DFT results

With DFT-PBEsol, we obtain for a (100) slab of tetragonal ZnRhSr in P4/nmm, #129 (6.7 Å thick) a surface energy γ of 0.94 J/m2.

With DFT-PBEsol, we obtain for W_Cr (6-fold site) in cubic Cr3Nb3C in Fd-3m, #227 (substituted fraction x = 1/12) a ΔE_sub of 0.11 eV.

With optB88-vdW, we obtain for a (0001) slab of Cu2IrMg4 (roughly 14 angstroms thick, using the ordered phase's crystallographic axes, outermost magnesium atoms replaced by aluminum) a vacuum work function of 4.46 eV.

Calculations on Cu_Ga (4-fold site) in tetragonal Al4Ga3ZnCa2 in P-4m2, #115 (substituted fraction x = 1/12) with DFT-r2SCAN yield a lattice parameter a of 4.211 Å, a cell parameter along the c axis of 11.01 Å, an average distance from the impurity site to the 4 nearest atoms of 2.455 Å and a volumetric strain based on volume per atom of -1.089 %.

Calculations on the (001) surface of Mn4GeS8 in F-43m (13.9 Å film) with PBEsol+DMFT yield a largest paramagnetic-state d-shell local moment at long times of 3.811 μ_B and a max. d-shell μ_inst of 3.947 μ_B.

With DD-RSH-CAM, we obtain for Se_Br in monoclinic C2NH8Br in P2_1/m, #11 (substituted fraction x = 1/4) a calculated highest occupied to lowest unoccupied eigenvalue gap of 3.852 eV, a total magnetization of the cell of 1 μ_B and a maximum spin magnetic moment on a single atom of 0.548 μ_B.

With DFT-PBEsol, we obtain for rhombohedral TiSiC2 in R3m, #160 a volume of 11.6 Å³ per atom.

With HSEsol, we obtain for a sheet of CrCl3 a net spin moment of 0.75 μB per atom.

Calculations on a (110) slab of α-ZrSi in Pnma, #62 (9.9 Å thick) with SevenNet-l3i5 (machine-learned potential) yield a surface energy γ of 1.77 J/m2.

With rMS-RPBEl, we obtain for La_W in orthorhombic AlWO4 in Cmmm, #65 (substituted fraction x = 1/4) (remark: doubtful: it includes the strain energy of another functional's geometry) a ΔE_sub of -3.08 eV.

Calculations on Ag_Ga in tetragonal Ga2Se2Te in I4_1md, #109 (substituted fraction x = 1/12) with DFT-PBEsol (remark: doubtful) yield a total magnetization of the cell of 0.329 μ_B and a maximum spin magnetic moment on a single atom of 0.107 μ_B.

Calculations on triclinic V2Lu2SeO7 in P1, #1 (middle dopant–dopant configuration) with DFT-PBEsol yield a defect pairing energy (negative when pairing is favourable) of -1.294 eV.

With r²SCAN+rVV10, we obtain for a (110) slab of tetragonal PtFeTi2Sb2 in I-42d, #122 (8.5 Å thick) an electron affinity (EA) of 4.18 eV.

With LAK, we obtain for a (10-10) slab of trigonal BiKS2 in P-3m1, #164 (10.5 Å thick) an ionization energy of 5.14 eV.

With MS1, we obtain for Pb_Ag (3-fold site) in monoclinic Ag3SiF7 in Cm, #8 (substituted fraction x = 1/9) (remark: doubtful: it includes the strain energy of another functional's geometry) a ΔE_sub of -1.37 eV.

With DFT-r2SCAN, we obtain for a (100) slab of orthorhombic Pd5Te in Cmmm, #65 (8.1 Å thick) a vacuum work function of 4.80 eV.

With r²SCAN+D4, we obtain for a neutral O vacancy (site 1 of 3) in BaO6Br2 in C2/c (36-atom cell, from the pure elements) (remark: doubtful: it includes the strain energy of another functional's geometry) a formation enthalpy of 0.81 eV.

Calculations on a (11-20) slab of hexagonal AgScGe in P-6m2, #187 (10.8 Å thick) with DFT-HSE06 yield an average DOS within approximately ±0.2 eV of the Fermi level of 0.335 states/eV per atom.

Calculations on H_i^0 in tetragonal Al4Mn3 in I4/mmm, #139 (Al-rich limit, 35-atom supercell) with DFT-PBEsol yield a formation enthalpy of 0.29 eV.

Calculations on a (10-10) slab of hexagonal Sn3Ru2Ti3 in P-62m, #189 (18.8 Å thick) with DFT-HSE06 yield an average DOS within approximately ±0.2 eV of the Fermi level of 0.462 states/eV per atom.

With AM05, we obtain for Co_Cu (site 1 of 2) in Cu4YBa2O8 (Y124) (x_Co = 12.5%) an average DOS within approximately ±0.4 eV of the Fermi level of 0.333 states/eV per atom, a degree of spin polarisation around E_F of -29.06 %, a total magnetization of the cell of 2.581 μ_B and a maximum spin magnetic moment on a single atom of 1.747 μ_B.

Calculations on Bi_Mo in hexagonal Mo2WTaSe8 in P-6m2, #187 (substituted fraction x = 1/6) with LAK yield an average DOS within approximately ±0.4 eV of the Fermi level of 0.269 states/eV per atom.

Calculations on Br substituting for Se in BaYAgS2Se in Cmcm (1 in 6) with r²SCAN+D3(BJ) yield a calculated largest gap near E_F of 1.923 eV and a calculated highest occupied to lowest unoccupied eigenvalue gap of 0.000 eV.

With PBEsol+D3(BJ), we obtain for a (010) slab of monoclinic Zn2HgCdTe4 in Cm, #8 (11.1 Å thick) an ionization energy of 5.22 eV.